{"formula": "Al2 Fe1 Si1(11-20) surface", "sg": "P6_3/mmc", "case": "spin-restricted", "xc": "r2SCAN", "surface energy per unit area [J m⁻²]": 1.48}
{"formula": "Y2CdGa3Ge", "sg": "Cmcm", "case": "(151) surface", "xc": "r2SCAN", "surface energy per unit area [J m⁻²]": 0.86}
{"formula": "PbCu2O4", "sg": "I41/a", "case": "(211) surface", "xc": "r2SCAN+U+rVV10", "remark": "may be polar", "surface energy per unit area [J m⁻²]": 1.35}
{"formula": "BiRh3Te2", "sg": "Cmcm", "case": "(311) surface", "xc": "r2SCAN+rVV10", "surface energy per unit area [J m⁻²]": 0.83}
{"formula": "Bi1 Pt1 Sb1(0001) surface", "sg": "P3m1", "xc": "r2SCAN+D4", "surface energy per unit area [J m⁻²]": 0.41}
{"formula": "Cu1 In1 S1 Se1(011) surface", "sg": "I2_12_12_1", "xc": "r2SCAN", "surface energy per unit area [J m⁻²]": 0.46}
{"formula": "Hf2 Sc6 Zr1(011) surface", "sg": "Amm2", "xc": "PBEsol", "surface energy per unit area [J m⁻²]": 1.47}
{"formula": "Ta6Ni16Ge3Si4", "sg": "I4/mmm", "case": "(001) surface, no spin", "xc": "r2SCAN", "surface energy per unit area [J m⁻²]": 2.57}
{"formula": "Ag1 O8 Ru1 S2(10-1) surface", "sg": "C2/m", "xc": "r2SCAN", "surface energy per unit area [J m⁻²]": 0.46}
{"formula": "N8 Si3 Ta4(0001) surface", "sg": "P6_3/mmc", "xc": "r2SCAN", "remark": "may be polar", "surface energy per unit area [J m⁻²]": 2.66}
{"formula": "Ga5 In7 Sn3 Zr5(121) surface", "sg": "I4/m", "xc": "r2SCAN", "surface energy per unit area [J m⁻²]": 0.89}
{"formula": "Cd11 Li18 S38 Sn10(-111) surface", "sg": "P1", "xc": "r2SCAN", "surface energy per unit area [J m⁻²]": 0.27}
{"formula": "Lu1 Os1 Re3 Ta3(10-10) surface", "sg": "R-3m", "xc": "r2SCAN", "surface energy per unit area [J m⁻²]": 3.18}
{"formula": "Ga2 W1(151) surface", "sg": "Cmcm", "xc": "r2SCAN", "surface energy per unit area [J m⁻²]": 1.79}
{"formula": "Co2 Fe2 N1 O3(100) surface", "sg": "Cmm2", "xc": "r2SCAN", "remark": "perhaps lowered by a distortion", "surface energy per unit area [J m⁻²]": 1.09}
{"formula": "LaVO4", "sg": "I41/a", "case": "(114) surface", "xc": "r2SCAN", "surface energy per unit area [J m⁻²]": 0.85}